FeIr2Rh (Pmm2, #25), (110)-oriented surface, 8.7 Å film | DFT (PBEsol) (remark: not the ground state) | mean nearest-neighbour (NN) spacing 2.595 Å | z_max − z_min of the slab's atomic positions 6.466 Å | smallest interatomic separation 2.580 Å
Sr3AgIn, slab model of the (001) surface, about 11 Å thick ({110} on the underlying tetragonal axes), with Sn for the outermost In | DFT (PBEsol) | mean nearest-neighbour (NN) spacing 3.253 Å | geometric thickness (center to center of the outermost atoms) 8.558 Å | minimum distance d_min from a substitution site to any atom in the rest of the slab 3.307 Å
TaIrO4 (C2/m, #12), (100)-oriented surface, 5.9 Å film | HSE06 hybrid DFT | mean nearest-neighbour (NN) spacing 1.934 Å | z_max − z_min of the slab's atomic positions 4.326 Å | smallest interatomic separation 1.812 Å
LaCuGa3 (I4mm, #107), (100)-oriented surface, 6.4 Å film | r2SCAN meta-GGA | mean nearest-neighbour (NN) spacing 2.614 Å | z_max − z_min of the slab's atomic positions 4.743 Å | smallest interatomic separation 2.358 Å